Computed values

amorphous SiO₂ with 4.1 OH groups/nm², C atom (in C3H6O; bonded to 3 H and C; C-C 1.52 Å) of reacted acetone (inserted into a surface Si-O bond), adsorbed at a surface density of 0.69 × 10¹⁴ per cm² by HSE06 ΔSCF on r2SCAN+rVV10 geometries (remark: not checked against measurements; one small patch, and a learned potential made the glass; the surface is metastable, as it has a lower form; other products may be lower) -> core-level C 1s binding-energy shift (relative to C bonded to 3 H and C in gaseous acetone) -0.36 eV
pristine ruthenium (0001) substrate, C atom (in C2H6N; bonded to 3 H and N; C-N 1.44 Å) of the adsorbed product of the step Ta(NMe2)5 → Ta(NMe2)4* + NMe2*, adsorbed at a surface density of 0.99 × 10¹⁴ per cm² by RPBE ΔSCF on r2SCAN+rVV10 geometries (remark: not checked against measurements; the product may have lower forms) -> core-level C 1s binding-energy shift (relative to C bonded to 3 H and N in gaseous Ta(NMe2)5, after adding the adsorbate-free surface's work function) -0.24 eV